aqueous equilibrium [Bi(C3H4N2)(H2O)7]³⁺ ⇌ [Bi(C3H4N2)(OH)(H2O)4]²⁺ + 2 H2O + H⁺, ligand, in any protonation state: pyrazole
functional: LC-ωPBE-D3(BJ)/SMD//B3LYP-D4 with no outer waters and a literature proton hydration energy
remark: the same calculation in ωB97M-V/SMD missed its lab check; the method's mean absolute error on like measurements is 4.1 log units
ionisation constant pKa at 25 °C: -2.5

SiH4 adsorbed on Si(111), with one CH3 on each top Si atom, coverage 0.87 per nm², intact
functional: r2SCAN+rVV10
remark: not checked against measurements
adsorption energy (negative if bound): -0.15 eV

gas-phase insertion reaction of SiF2 with TaI5 giving Ta(SiF2I)I4
functional: ωB97M-V//ωB97X-D3(BJ)
remark: this method missed its lab check on transition metals' reaction enthalpies; the bond is only partly broken in the product
H(products) − H(reactants) at 298 K: -115.4 kJ/mol
ΔGr at 1 bar and 100 °C: -49.7 kJ/mol
ΔGr at 1 bar and 200 °C: -31.6 kJ/mol
ΔGr at 1 bar and 300 °C: -13.6 kJ/mol
ΔGr at 1 bar and 400 °C: 4.3 kJ/mol

SiClCH2CHCH2 adsorbed on the Si-terminated NiSi2(111) surface
functional: optB88-vdW//rev-vdW-DF2
remark: the same calculation in rev-vdW-DF2 missed its lab check
formation energy ΔEf with respect to gaseous CH4, SiH4, HCl and H2: 0.85 eV

baddeleyite-type hafnium oxide, S substituting for O, O site, CN = 3 (Hf), d_avg = 2.08 Å, M = 0 μB (q = +8), 1 μB (q = +7)
functional: r2SCAN
remark: it has rearranged away from the named sites; the same atoms are lower as another defect; one charge is never the lowest (negative U); an unsure charge correction; the host also self-traps holes; such energies were too low in their lab check
vertical optical transition energy for hole ionization at q = +8: 3.11 eV

N on O's site in amorphous Ga-Zn oxide (Ga:Zn = 1:5), at an O site originally bonded to Ga at 1.82 Å, Zn at 1.94 Å, Zn at 2.07 Å, Zn at 2.11 Å
functional: r2SCAN
remark: a learned potential made the glass; not checked against measurements, and a related check on crystals missed; the RPA puts such levels lower in energy; one site in one model; includes a lasting rearrangement of the glass
(+/−) CTL below the CBM: 0.66 eV

Cu2O (Pn-3m), interstitial H next to interstitial H, charge 0, C1 symmetry, local vibrational mode: the 5th highest of 6 found about its light atoms, a bend or wag of H across its bonds to Cu and Cu
functional: r2SCAN
remark: the structure may be metastable in r2SCAN; the defect has a further local mode, which wasn't calculated
vibrational frequency in the harmonic approximation: 817 1/cm
¹⁸O-labelled mode wavenumber in the harmonic approximation (label replacing one ¹⁶O at 0.98 Å from the H of the defect): 812 1/cm

gaseous MoCl4
functional: PBE0-D3(BJ)
energy of the broken-symmetry singlet relative to the triplet: 34.4 kJ/mol

the reaction Ti(N(CH3)2)2(HCl)(NH2)* → Ti(N(CH3)2)2(NH2)* + HCl* on N/Ti-terminated TiN(100)
functional: optB88-vdW//rev-vdW-DF2
remark: the same calculation in rev-vdW-DF2 missed its lab check; only an estimate, as no saddle converged; a reactant or product has no intact minimum; further bonds break past the saddle
activation energy from the adsorbed reactant: 0.21 eV

germanium (Fd-3m), P substituting for Ge at the Lomer dislocation, Burgers vector 1/2⟨110⟩, line along ⟨110⟩, glide plane (001), core structure: 5/7 ring, one defect per 16.1 Å of line
functional: HSE06 on r2SCAN geometries
remark: the same calculation in r2SCAN missed its lab check in Si; an electronic state is unsure; the crystal between the cell's cores is strongly sheared
Eb to the dislocation (q = +1, Eb > 0 attractive): 0.80 eV

(110) face of rutile TiO2 without adsorbates, etch step *OH + *OH → *O + H2O(g) (H2O forming from OH and a neighbouring OH; once the site has reacted with 2 HF), 1.15 nm² surface cell
functional: HSE06-D3(BJ)//r2SCAN+rVV10
remark: not checked against measurements; sensitive to the slab's thickness; the initial surface may have a lower form
Ea: 1.45 eV
barrier for the reverse step, starting from the adsorbed products: 0.90 eV

bare cubic TaN(100), distorted, O atom (in OH; bonded to H, and to Ta of the surface) of reacted H2O (split into OH (on Ta) and H (on N)), coverage 0.65 per nm²
functional: r2SCAN ΔSCF on r2SCAN+rVV10 geometries
remark: not checked against measurements; the thin slab distorts; the surface is metastable, as it has a lower form; the slab is probably too thin, so it may be 0.4 eV off; other products may be lower
O 1s CLS relative to O coordinated to 2 H in an isolated H2O molecule, with the pre-adsorption surface work function added: -5.07 eV
O 1s BE shift due to initial-state effects, relative to O with bonds to 2 H in H2O vapor, with the adsorbate-free surface's WF added: -0.57 eV
screening contribution to the O 1s binding energy shift with respect to O bound to 2 H in gaseous H2O, with the work function of the adsorbate-free surface added: -4.50 eV